Computed values

- SnGe2N4 (Imma), under biaxial strain of +1% in the (010) plane: DFT-r2SCAN a 6.062 Å, b 6.017 Å, c lattice constant 8.576 Å, D_calc 6.795 g cm⁻³, mean NN distance 1.970 Å, minimum first-shell distance around N 1.900 Å
- RbCdTlCl6 (P312), lattice fixed to that of CsCdTlCl6: DFT-HSE06 mean NN distance 2.715 Å, average nearest-neighbor distance at the 6-coordinate Rb site 3.499 Å
- ordered Cs0.5Na0.5I (P4/nmm): DD-r2SCANH calculated band-gap energy 5.9 eV
- HfPtNiGa (P-6m2): DFT-PBEsol softest optical mode frequency at q = 0 (negative if unstable) 79.12 cm⁻¹, phonon-limited in-plane resistivity ρab at room temperature 18.29 micro-ohm cm, phonon-induced electrical resistivity in the c direction at room temperature 44.17 micro-ohm cm, EPC constant λ 0.377, conduction-electron mean free path at room temperature 6.279 nm
- ZrTaS4 (Cm): r2SCAN+D3(BJ) average nearest-neighbor distance at the 6-coordinate Ta site 2.480 Å
- ZrZnGa2 (P4/mmm), at 1.5 GPa: LDA (VWN) density of electronic states g(E) within roughly 0.2 eV on either side of the Fermi level 0.251 states/eV per atom, Fermi velocity averaged over the Fermi surface 8.812 10⁵ m/s
- HfCuGe (P63/mmc): DFT-HSE06 softest optical mode frequency at q = 0 (negative if unstable) 68.87 cm⁻¹
- LiCuInAlTe4 (I-4): PET-OMAD-S+D3(BJ) (machine-learned potential) heat of formation -0.3 eV atom⁻¹
- ordered Al0.25Ga0.75Sb0.75As0.25 (Pm): DFT-r2SCAN highest Gamma-point phonon wavenumber of the calculated cell 335.0 cm⁻¹
- LiAgIn2S4 (I-4): DFT (LDA) calculated band-gap energy 1.2 eV
- FeRuSi8 (Cmmm): DFT-r2SCAN calculated band-gap energy 0.0 eV
- Zr2As (I4/mmm), at 8 GPa: SevenNet-l3i5 (machine-learned potential) softest optical mode frequency at q = 0 (negative if unstable) 102.8 cm⁻¹